## neptunium nitride (NpN) (Fm3̄m, No. 225), neutral Np vacancy defect, calculated in a cell of 32 atoms
hybrid DFT (HSE06) results
largest spin moment on one atom: 2.855 μB

## AcScTeO₆ (P312, No. 149), neutral interstitial Sc, calculated in a cell of 27 atoms
DFT-PBEsol results
net spin moment of the cell: 1 μB
largest spin moment on one atom: 0.154 μB

## Zr-Zn-In compound Zr₂ZnIn (P4/mmm, No. 123), (110) facet, 8.6 Å slab
MS-PBEl results
work function: 3.67 eV

## YZr5Ti6Ir6 (Cm), middle pair
DFT (r2SCAN) results
density of states within about 0.4 eV of the Fermi level: 0.734 states/eV per atom